First-principles data

When CdZnInSbTe$_2$ (space group Pmn2$_1$, No. 31) is calculated with r2SCAN+rVV10, the shear modulus is 19 GPa and the Young's modulus is 51 GPa. We ran r2SCAN+U on VSiO(PO4)2 (space group P4/ncc) and found that its shear modulus is 48 GPa and its Young's modulus is 99 GPa. We ran r²SCAN on La$_2$NdTe$_3$ (space group P$\bar{6}$2m, No. 189) and found that its shear modulus is 32 GPa and its Young's modulus is 80 GPa. When chalcocyanite (CuSO$_4$) is calculated with r2SCAN+U, the shear modulus is 34 GPa and the Young's modulus is 89 GPa. We ran r²SCAN on LaVO$_4$ (space group I4$_1$/a, No. 88) and found that its shear modulus is 48 GPa and its Young's modulus is 129 GPa. When KTb2AgSe4 (space group Cmcm) is calculated with r2SCAN+rVV10, the shear modulus is 25 GPa and the Young's modulus is 64 GPa. We ran r²SCAN on SnGe$_4$Si$_2$ (space group P$\bar{1}$, No. 2) and found that its shear modulus is 53 GPa and its Young's modulus is 127 GPa. We ran r2SCAN+rVV10 on Na$_3$Sc$_3$Zr$_2$O$_6$N$_2$ (space group R$\bar{3}$m, No. 166) and found that its shear modulus is 95 GPa and its Young's modulus is 231 GPa. When Mn$_8$InSn$_3$S$_{16}$ (space group Pmmm, No. 47) is calculated with r²SCAN, the shear modulus is 37 GPa and the Young's modulus is 92 GPa. When Li$_2$TiO$_2$ (space group P3m1, No. 156) is calculated with r²SCAN, the shear modulus is 30 GPa and the Young's modulus is 78 GPa. We ran r²SCAN on Nb$_2$Mn$_3$Ni (space group P6$_3$/mmc, No. 194) and found that its shear modulus is 94 GPa and its Young's modulus is 228 GPa. We ran r²SCAN on rhombohedral BaTiO3 (space group R3m) and found that its shear modulus is 52 GPa and its Young's modulus is 137 GPa. Experiment gives BaTiO3 (P4mm) a shear modulus of 38 GPa (ceramic, 298 K, about 99% dense, ultrasonic) and a Young's modulus of 110 GPa. We ran r2SCAN+rVV10 on orthorhombic CsPbCl$_3$ (space group Pnma, No. 62) and found that its shear modulus is 8 GPa and its Young's modulus is 21 GPa. In experiments on CsPbCl3 (cubic perovskite, Pm-3m), the shear modulus is 5.67 GPa (single crystal, 323 K, isotropic Hill average from single-crystal elastic constants, ultrasonic pulse). We ran r²SCAN on Cr2O4F (space group P4/n) and found that its shear modulus is 61 GPa and its Young's modulus is 140 GPa. We ran r²SCAN on Ti2SiN (space group R-3m) and found that its shear modulus is 45 GPa and its Young's modulus is 125 GPa. When Li$_3$Ti$_4$SbO$_{12}$ (space group R3, No. 146) is calculated with r²SCAN, the shear modulus is 90 GPa and the Young's modulus is 227 GPa.